With PBEsol+SOC, we obtain for a film with its surfaces parallel to the (100) planes of PdNi4 (approx. thickness: 7 Å, orientation: {211} (parent cubic basis), substitution: Pt for outermost Ni) a calculated band gap of 0.0 eV.

Calculations on Ba2InTe4 (space group No. 11) with GGA-PBEsol yield a lowest zone-centre optic mode frequency (negative when imaginary) of 34.91 1/cm.

With GGA-PBEsol, we obtain for Cs3OsO4 (space group No. 139) an average DOS within approximately ±0.4 eV of the Fermi level of 0.445 states/eV per atom, a spin polarisation near the Fermi level of 62.44 % and a maximum site-projected spin moment of 0.421 Bohr magnetons.

Calculations on the (100) surface of Bi3InSe6 (space group No. 36) (11.5 Å slab) with HSE12s yield an ionization potential (IP) of 5.6 eV.